First-principles data

We ran LAK on r2SCAN geometries on 3C-SiC:S (F-43m, [S] = 1.5×10²¹ cm⁻³, 3.12% of C sites) (neutral dopants arranged periodically, fixed undoped r2SCAN cell, without spin-orbit interaction) (remark: the same calculation in HSE06 missed its lab check; the Fermi level is uncertain) and found that its E_F − E_V is 2.727 eV.
When an O atom (neighbours Ga at 1.86 Å (which has 4 O), Ga at 1.86 Å (4 O), Ga at 1.90 Å (4 O)) in a-Ga-Zn-O (cation ratio Ga:Zn = 5:1) (pristine structure from quench run 7) is calculated with DFT-r2SCAN (remark: not checked against measurements; a learned potential made the glass), the O 1s binding energy shift in the initial-state approximation, relative to the O mean in the pristine film is 0.11 eV.
When the complex formed by germanium incorporated on the gallium sublattice and lithium incorporated on the gallium sublattice in wurtzite GaN (P6₃mc, #186) (overall spin moment 1 μB when the defect charge is 0, 0 μB when it is -1) is calculated with DFT-HSE06 (remark: the carrier changes its orbital on the way; from an extrapolated curve; such barriers missed their lab check, and real ones can be far lower), the classical thermal barrier for hole capture from the 1D configuration-coordinate model, starting charge state -1 is 0.01 eV.
We ran HSE06 at r2SCAN's lattice on the complex formed by gallium incorporated on the indium sublattice and nitrogen incorporated on the oxygen sublattice in bixbyite In₂O₃ (charge +3, C1 symmetry, local vibrational mode: the only one, mainly a stretch of O-N) (remark: its lab check passed, but had no case like this) and found that its harmonic frequency ω is 1547 cm⁻¹.
We ran r2SCAN on r2SCAN+rVV10 geometries on chlorine-doped 2H-WSe₂ (P63/mmc) at a doping concentration of 2.0×10²¹ cm⁻³ (6.25% of Se sites) (bulk layered material, ordered neutral dopants, lattice constants fixed at pristine r2SCAN+rVV10 values, SOC neglected) (remark: the same calculation in HSE06 missed its lab check; the mass is rough, as the band is strongly mixed; the sampled k-points may miss some valleys) and found that its optical effective mass of electrons m*_opt is 0.726 m0 and its bare free-carrier plasmon energy is 1.96 eV.
When the recoil ejection of TiH from the surface of (100) surface of TiN, initially bare, with 5.6 hydrogen atoms added per square nanometer (8.847 eV recoil of TiH as a whole along the outward surface normal, with 4 Ti-N and 1 Ti-H bonds to the surface and Ti 2.19 Å below the highest atom, 0.71 nm² cell, 0 K, single trajectory) is calculated with r2SCAN molecular dynamics, the atomic-sphere magnetic moment of the TiH group at t = 8.8 fs is 0.00 μ_B, the atomic-sphere magnetic moment of the TiH group at t = 18.97 fs is 0.94 μ_B, the atomic-sphere magnetic moment of the TiH group at t = 29.24 fs is 1.39 μ_B, the atomic-sphere magnetic moment of the TiH group at t = 42.74 fs is 1.66 μ_B, the atomic-sphere magnetic moment of the TiH group at t = 59.24 fs is 1.94 μ_B and the atomic-sphere magnetic moment of the TiH group at t = 78.74 fs is 2.01 μ_B.
We ran r2SCAN+rVV10 on HNMe2 adsorbed on AlN(0001), with OH on three in four of the top Al atoms and H2O on the rest (non-dissociative adsorption, θ = 1.00 nm⁻²) (remark: not checked against measurements; the slab has an unscreened polarization field; the surface is metastable, as it has a lower form; at best metastable, as a reacted form is lower in r2SCAN+rVV10) and found that its ΔE_ads (negative means binding) is -0.64 eV.
When an extra Ni atom in amorphous SiO₂ with one OH group per six Si (midgap Fermi level) is calculated with r2SCAN+rVV10 on r2SCAN geometries (remark: not checked against measurements; the glass is a bond-switching model), the q of the most stable charge state is 1 e.
When one helium atom captured by a single vacancy in cubic Co (Fm-3m, #225) (ferromagnetic state, He–vacancy complex with 12 Co nearest neighbours, vacancy cost included, He chemical potential from He gas) is calculated with PBEsol on rescaled RPBE geometries (remark: not checked against measurements), the solution energy E_sol excluding zero-point energy is 4.03 eV and the ZPE-corrected solution energy (ZPE from RPBE) is 4.10 eV.
When the complex formed by tungsten incorporated on the hafnium sublattice and an oxygen vacancy in monoclinic HfO₂ (O site type: 4 × Hf at mean 2.20 Å, spin polarization 2 μB at q = +2 and 1 μB at q = +1, metastable minimum used for q = +2) is calculated with HISS (remark: such barriers missed their lab check, and real ones can be far lower), the classical e⁻ capture barrier (CCD curve crossing, q_initial = +2) is 0.64 eV and the non-radiative electron-capture barrier by Marcus theory, starting from charge state +2 is 0.56 eV.
When an O atom (bonded to 2 Ga at 1.79 to 1.82 Å) in amorphous Ga-Zn oxide (Ga:Zn = 2:1) (defect-free, quenched sample 4) is calculated with DFT-r2SCAN (remark: such values missed their lab check; a learned potential made the glass), the nuclear quadrupole coupling constant C_Q of ¹⁷O is 5.35 MHz and the asymmetry η_Q of the quadrupole coupling tensor is 0.71.
When the palladium interstitial in ordered Hf₀.₅Zr₀.₅O₂ (P2₁, #4) (ordered alloy) is calculated with G₀W₀@r2SCAN + r2SCAN relaxation energies (remark: a lower state may be missing; less sure for a partly filled d or f shell; an unsure finite-size correction; a charge may not be stable; the host's gap may be too narrow; not converged with the cell's size; not checked against measurements), the transition level ε(4+/3+) measured from the VBM is 1.12 eV.
We ran r2SCAN+rVV10 on an isolated Au adatom on strained Cu(100) (in-plane ε_xx = ε_yy = −3%) (remark: not checked against measurements) and found that its E_d (hopping, easiest direction) is 0.542 eV and its energy barrier for the exchange mechanism with a surface atom is 1.099 eV.
We ran DFT-r2SCAN on interstitial I in TaN (P-6m2) (most stable site, I takes a site of N and pushes that atom out, I next to 4 N and 6 Ta, host N displaced off the lattice sites) and found that its energy quantum of the softest of the three localised iodine vibrations with the host held fixed is 33 meV, its I vibrational energy ħω (middle of three modes, frozen host lattice) is 35 meV and its ħω_max of the three I modes (fixed host) is 38 meV.
When an O atom (bonded to 2 Ga and 1 Zn; to 2 Ga and 2 Zn without the defect; 3.04 Å from the defect) at an O vacancy holding one H (charge -1; as H on metal; the missing O was bonded to 1 In, 1 Ga and 1 Zn; nearest metals Zn at 2.2 Å, Ga at 2.2 Å, In at 2.5 Å, Ga at 2.8 Å and Zn at 3.1 Å) in amorphous multicomponent oxide with In, Ga and Zn cations in a mole ratio of 1:4:1 is calculated with DFT-r2SCAN (remark: such values missed their lab check; a learned potential made the glass; it may ionize in a larger cell; metals trap two of the electrons, and in HSE06 such forms are almost never as stable as charge +1), the nuclear quadrupole coupling constant C_Q of ¹⁷O is 5.53 MHz and the asymmetry η_Q of the quadrupole coupling tensor is 0.07.
When the first intermediate in the aqueous cleavage of the Si-C bond of Si(OH)3-CH2Si(OH)3 (a cluster model of SiC or SiCO) by acid hydrolysis with H3O⁺ (3 further explicit waters, etchant at 1 mol/L, dissociative path; at this point: with the bond whole) is calculated with B3LYP-D4/C-PCM, the Si-C bond distance (bond to the leaving group) is 1.992 Å.
When rock salt ZnO with Na on 8.33% of the cation sites and In on 8.33% of the cation sites (stress-free, one quasi-random Zn40Na4In4O48 cell) is calculated with r2SCAN+rVV10, the effective coordination of Zn atoms is 5.8, the average bond length of Zn is 2.133 Å, the effective coordination of In atoms is 6.0, the average bond length of In is 2.161 Å, the effective coordination of Na atoms is 5.9 and the average bond length of Na is 2.276 Å.
We ran harmonic transition-state theory on optB88-vdW//rev-vdW-DF2 on N₂O(ads) → NO(ads) + N(ads) on Ru(0001) at a CH₃ precoverage of 5.9 nm⁻² (periodic surface cell of 1.02 square nanometres) (remark: the same calculation in rev-vdW-DF2 missed its lab check on clean surfaces' barriers) and found that its log10 of the rate constant of the forward reaction in s⁻¹ at 200 °C is 9.8, its log10 of the rate constant of the forward reaction in s⁻¹ at 300 °C is 10.2, its log10 of the rate constant of the forward reaction in s⁻¹ at 400 °C is 10.5, its 300 °C reverse rate constant per site at unit coverages, log10(k/s⁻¹) is -7.0 and its log10 of the unblocked reaction probability per gas-surface encounter at 300 °C (no blocking by the layer) is 0.0.
We ran RPBE on r2SCAN geometries on Be at an Ta site in a-Ir₄₅Ta₅₅ (mean of the per-site values) (remark: the same calculation in r2SCAN missed its lab check; a learned potential made the glass; only 2 sites gave a value; sites were chosen for an easy hop of the host's atom) and found that its vacancy-assisted diffusion activation energy measured from the Ta self-diffusion value (difference of migration barriers, less the binding to the vacancy) is 0.77 eV.
We ran r2SCAN+rVV10 on the band of the Hf-N stretch of N bonded to two C and Hf (mixed with the skeletal bend at N bonded to two C and Hf; one mode per cell) at the reacting site after the step N-Hf(NH2)(NMe2)2* + NH3 → N-Hf(NH2)2(NMe2)* + HNMe2 (earlier: Hf(NMe2)4 binds at N-H and loses NMe2 as HNMe2, then NH3 replaces the grafted group's NMe2 with NH2, releasing HNMe2) on β-Si3N4(0001) with 6.0 NH2 and 6.0 NH per nm² (1.5 nm² cell) (remark: not checked against measurements; the product may have lower forms; less sure, as it couples to atoms that were held) and found that its infrared intensity per cell for polarization perpendicular to the surface is 0.3 km/mol.
We ran HSE06-D3(BJ) on r2SCAN+rVV10 geometries on a bilayer of GaSe-type GaInSe2 (Se-In-Ga-Se from the bottom) on ZrSe2 midway between AbC AccA and AbC BaaB stacking (sites lettered from the bottom, anions in capitals, strained to a common lattice) (remark: not checked against measurements; sensitive to the layer spacing, which this method didn't relax) and found that its energy relative to AbC AccA stacking is 31.51 meV per unit cell.
We ran DFT-r2SCAN on dissolved Ag in IrSi (Pnma) (rich limits set by the pure elements or spontaneous vacancies, ignoring other compounds) (remark: this method missed its lab check; this route is in doubt) and found that its activation energy for Ir-vacancy-mediated diffusion at equilibrium under Ir-rich conditions, referenced to the most stable site is 5.06 eV and its activation energy for Ir-vacancy-mediated diffusion at equilibrium under Si-rich conditions, referenced to the most stable site is 3.59 eV.
We ran HSE06-D3//r2SCAN+rVV10 on EtSH adsorbed on fluorinated wurtzite ZnO(0001), with 5.6 bridging F per nm² (non-dissociative adsorption, θ = 0.92 nm⁻²) (remark: not checked against measurements; the slab has an unscreened polarization field; a bond of the surface opens) and found that its ΔE_ads (negative means binding) is -1.17 eV.
We ran RPBE//rev-vdW-DF2 on SiCl₃/PtSi(011) (b < a < c setting, Si-terminated) with 5.1 Cl/nm² preadsorbed (periodic surface cell of 1.58 square nanometres) (remark: the same calculation in rev-vdW-DF2 missed its lab check on clean surfaces; the surface itself rearranges; the layer rearranges into a higher form than its reference, and a lower one may exist) and found that its ΔE_f (vs. HCl(g), SiH₄(g), H₂(g)) is -0.57 eV and its ΔΔE_ads vs. clean surface (positive = weaker binding) is 2.00 eV.
When an O atom (bonded to 1 Ga and 3 Zn at 1.85 to 2.29 Å) in a-Ga-Zn-O (cation ratio Ga:Zn = 1:1) (pristine structure from quench run 5) is calculated with HSE06 on r2SCAN geometries (remark: such values missed their lab check; a learned potential made the glass), the nuclear quadrupole coupling constant C_Q of ¹⁷O is -3.52 MHz.
When a Si vacancy with added 3 H near the interface of HfO2 on Si(001) (3.1 Å into the Si from interface 1, the upper (001) face of Si against HfO2) is calculated with DFT-r2SCAN (remark: one site in one model; this method missed its lab check), the Si–H interatomic distance, q = 0 is 1.485 Å, the harmonic ν(Si-H) at charge state 0 is 2211 cm⁻¹, the anharmonically corrected Si-H stretching frequency, q = 0 is 2138 cm⁻¹, the harmonic Si–deuterium stretch wavenumber, q = 0 is 1591 cm⁻¹ and the anharmonic fundamental Si–²H stretch wavenumber, charge state 0 is 1553 cm⁻¹.
When CO adsorbed on bare W-terminated WC(0001) (non-dissociative adsorption, θ = 1.14 nm⁻²) is calculated with r2SCAN+rVV10 (remark: this method missed its lab check), the ΔE_ads (negative means binding) is -2.00 eV.
We ran rev-vdW-DF2 on decomposition of adsorbed Hf(NH₂)F₂ to adsorbed HfF₂ and adsorbed NH₂ on Hf/N-terminated HfN(100) (remark: this method puts whole depositions too far uphill) and found that its reaction energy with each species adsorbed separately is 0.56 eV.
When a Zn atom (bonded to 4 O; to 5 O without the defect; 3.94 Å from the defect) at an O vacancy holding one H (charge +1; as H on metal; the missing O was bonded to 2 Ga and 1 Zn; nearest metals Ga at 1.7 Å, Zn at 2.0 Å, Ga at 2.9 Å, Zn at 3.1 Å and Ga at 3.4 Å) in a-Ga-Zn-O (cation ratio Ga:Zn = 1:5) is calculated with HSE06 on r2SCAN geometries (remark: such values missed their lab check; a learned potential made the glass), the ⁶⁷Zn quadrupole coupling C_Q (eQV_zz/h) is -24.0 MHz.
When a surface Pd atom (bonded to 9 Pd, and to Cl of the adsorbate; 0.1 Å above the adsorbate-free surface's top heavy atom; one of 6 alike) beside the adsorbed product of the step WCl5 → WCl4* + Cl* on bare (111)-oriented palladium surface (θ = 0.95 nm⁻²) is calculated with r2SCAN on r2SCAN+rVV10 geometries (remark: the product may have lower forms), the ground-state QTAIM charge of Pd is 0.07 e, the Pd Bader charge (core-hole state, incl. hole charge) is 0.24 e and the initial-state Pd 3d5/2 CLS range over like atoms (max − min) is 0.24 eV.
When a Zn atom (neighbours O at 1.85, 1.93, 2.03 and 2.15 Å; nearest metal Ga at 2.71 Å; 2.89 Å from the defect) at interstitial H (charge +1; as a hydroxyl; nearest metals In at 2.7 Å, Zn at 2.9 Å, In at 3.0 Å, Zn at 3.0 Å and In at 3.0 Å) in amorphous In-Ga-Zn oxide (In:Ga:Zn = 2:2:1) is calculated with LAK on r2SCAN geometries (remark: such values missed their lab check; a learned potential made the glass; includes a lasting rearrangement of the glass), the ⁶⁷Zn quadrupole coupling C_Q (eQV_zz/h) is -33.3 MHz and the asymmetry η_Q of the quadrupole coupling tensor is 0.58.
When an N atom (bonded to 2 C and Ta; N-C 1.45 to 1.47 Å, N-Ta 2.06 Å) of intact adsorbed Ta(NMe2)5 on bare Ir(111) (coverage 0.98 per nm²) is calculated with PBEsol ΔSCF on r2SCAN+rVV10 geometries (remark: not checked against measurements; partly dissociated, with a bond stretched by over 18%), the core-level N 1s binding-energy shift (relative to N bonded to 2 C and Ta in gaseous Ta(NMe2)5, a mean over 5 such atoms, after adding the adsorbate-free surface's work function) is 0.52 eV.